Simulation summary

We ran hybrid DFT (HSE06) on O on N's site with added H near the interface of Si3N4 on the polar faces of GaN (1.4 Å into the GaN from interface 1, the Ga face, (0001), of GaN against Si3N4) (remark: one site in one model; shallow levels aren't counted; its depth differs with its charge) and found that its stable charge with the Fermi level at the VBM of GaN is 2 e and its stable charge with the Fermi level at the CBM of GaN is 0.00 e.